Computed values

FeSi [Pm-3m] / PET-OMAD-S (machine-learned potential) / polycrystalline longitudinal sound velocity 7.719 km s⁻¹ / transverse elastic wave velocity in the polycrystal 4.281 km s⁻¹ / elastic Debye temperature θD 654.6 K [experiment: FeSi (B20, P213): Debye temperature 680 K (from elastic constants)]
ScAlPAs [R3m], -0.5% biaxial strain in the (11-20) plane / r2SCAN+D3(BJ)-ATM / mean atomic volume 24 Å³/atom
CuIn3P2Te2 [P-4m2] / PET-MAD-S 1.6 (machine-learned potential) / mean atomic volume 28 Å³/atom
ordered CdS0.5Se0.5 [P-4m2, No. 115], ε_biax = +4.5% in the (110) plane / DFT (LDA) / calculated Eg (direct) 0.374 eV
BaZnCu [P-6m2, No. 187], at the lattice parameters of BaAuCu / DFT-PBEsol (remark: doubtful) / intraband plasma frequency ωp (E ∥ c) 4.251 eV
GeSi5 [I-4m2, No. 119], uniaxially strained by -2% along [110] / DFT-PBEsol / mean atomic volume 20 Å³/atom
Hf3Se5Te [P3m1, No. 156] / r2SCAN+D3(BJ) / enthalpy of formation -1.5 eV/atom
K2PbSTe [P2_1/m, No. 11] / DFT-PBEsol / transverse elastic wave velocity in the polycrystal 1.332 km s⁻¹ / elastic Debye temperature θD 131.6 K
Sr2TeBr2 [R-3m, No. 166], uniaxially strained by +0.75% along [0001] / rev-vdW-DF2 / mean atomic volume 37 Å³/atom
Sr2Al3 [Fdd2, No. 43], at the lattice parameters of Ca2Al3 / DFT (r2SCAN) / average distance from each atom to its closest neighbor 2.845 Å / average of the 15 shortest interatomic distances from the Sr site 3.507 Å
NbCuZn2 [Cmmm, No. 65] / DFT (r2SCAN) / mean atomic volume 14 Å³/atom
Sc4S [R-3m, No. 166], 0.5 GPa / hybrid DFT (HSE06) / calculated E_gap 0.0 eV